Simulation summary

PET-OMAD-S (machine-learned potential) run on hexagonal Nb4Zn3 in P6/mmm, on the lattice of Nb4Al3 finished: K0 = 130 GPa
DFT (LDA) run on Nb4W5Ta in P4/mmm finished: calculated bandgap = 0.00 eV
DFT-HSE06 run on tetragonal Zr3W2 in I4/mmm, +0.8% uniaxial strain along [001] finished: DOS within ~0.2 eV of EF = 0.878 states/eV per atom, total energy per atom referenced to zero strain = 0.207 meV atom⁻¹, uniaxial stress σ (positive in tension) = 0.645 GPa
DFT (LDA) run on tetragonal Ba3Co2O6 in I4/mmm finished: net spin moment = 0.52 Bohr magnetons per atom
r²SCAN+D3(BJ) run on monoclinic C2N4O4S3 in C2/c, -2% biaxial strain in the (001) plane finished: harmonic average of the effective mass of holes over crystal directions = 3.226 mₑ, total energy per atom referenced to zero strain = 1.045 meV atom⁻¹, average in-plane stress (tensile positive) = -0.605 GPa
r²SCANh run on trigonal CsSnBiBr6 in P-31c finished: calculated bandgap = 3.39 eV
PET-MAD-S 1.6+D3(BJ) (machine-learned potential) run on Cs4MgCdPb2 in C2/m (remark: without LO-TO splitting) finished: top zone-centre optical mode = 276 cm-1
HSE12s run on orthorhombic ScInSi2O7 in Imma, -3% biaxial strain in the (001) plane finished: calculated minimum direct band gap = 5.701 eV